First-principles data

Crystal, Symmetry, Method, B_0 [GPa]
TiAu3, "Pm-3m, no. 221", MACE-MPA-0 (machine-learned potential), 133